DFT results

DFT-PBEsol predicts that the band of the antisymmetric Si-H stretch of SiH3 bonded to Si (2 modes per cell) at the reacting site after the step Si2H6(g) → SiH3* + SiH3* (at the two atoms of one dimer (bare Si and bare Ge)) on otherwise H-covered Si(001)-2×1 (2.4 nm² cell) (remark: the product may have lower forms) has an average length of the bonds undergoing the stretching vibration of 1.500 Å.

rev-vdW-DF2 predicts that the band of the O-H stretch of hydrogen-bonded OH bonded to Si (the highest in wavenumber of 3 such; one mode per cell) at the reacting site after the step O-H* + SiMe2(NMe2)2 → O-SiMe(NMe2)2* + CH4 on amorphous SiO2 with 4.1 OH per nm² (1.5 nm² cell) (remark: one small patch, and a learned potential made the glass; the product may have lower forms) has an average length of the bonds undergoing the stretching vibration of 0.995 Å.